| Compound | Space group | System | Method | Result | expt. |
|---|---|---|---|---|---|
| orthorhombic BTO | - | - | r2SCAN | calculated widest gap near the Fermi level 2.572 eV; calculated gap between filled and empty levels 2.572 eV | BaTiO3 (tetragonal perovskite): band gap 3.2 eV (approximate value) |
| (1 0 0) Ag4Zn2Ga5 surface | C2/m | 9.5 Å film | PBEsol | work function 4.33 eV | - |
| Nb6O | C2/m | v_O^{0}, 28-atom cell | HSE06 | density of states within about 0.4 eV of the Fermi level 0.697 states/eV per atom | - |
| ordered Cd0.8Zn0.2O | R3m | Cu_Zn, 1 in 4 | r2SCAN | substitution energy 2.39 eV | - |